DFT results

- Na2AgAs2 in C2/m: r²SCAN K_0 41 GPa
- Rh2CuZn3 in Cmmm: r2SCAN+rVV10 K_0 179 GPa
- Th2Tl in I4/mcm: GGA-PBEsol K_0 75 GPa
- Cu7Zn5 in P-1: r²SCAN K_0 138 GPa
- SrNi4As2 in R-3m: GGA-PBEsol K_0 113 GPa
- Sb4Te3Se3 in Cm: r2SCAN+D4 K_0 29 GPa
- LaCu5Si3 in Pnma: r²SCAN K_0 126 GPa
- CoOs in Pmma: r²SCAN K_0 299 GPa
- inverse trirutile Cr2WO6 in P42/mnm: r2SCAN+U+rVV10 K_0 239 GPa
- NaFe(SeO3)2 in Pna21: r2SCAN+U K_0 47 GPa
- Sc2SnO2 in I4/mmm: r2SCAN+rVV10 K_0 83 GPa
- HfZrIr in Fmmm: r²SCAN K_0 151 GPa
- Ho2Pd2In in P4/mbm: r²SCAN K_0 96 GPa
- MnNiSi2 in P21: r²SCAN K_0 185 GPa
- Na2Cd(SO4)2 in C2/c: r2SCAN+rVV10 K_0 54 GPa
- La2NF in R-3m: r²SCAN K_0 90 GPa
- Fe3Co4Si in I-4m2: r²SCAN K_0 193 GPa
- YSb3Se6 in P21/m: r²SCAN K_0 23 GPa
- Rb7NbAs4 in Pmn21: r2SCAN+rVV10 K_0 17 GPa
- ScVO3 in Ibca: r²SCAN K_0 197 GPa
- MgNi7Sn8(BO3)16 in R-3: r2SCAN+U K_0 173 GPa
- Ag2H3C6O4SCl in P21/c: r2SCAN+rVV10 K_0 24 GPa
- LaPd2Zn in Pnma: r²SCAN K_0 92 GPa
- Zr7Te in Fm-3m: r²SCAN K_0 96 GPa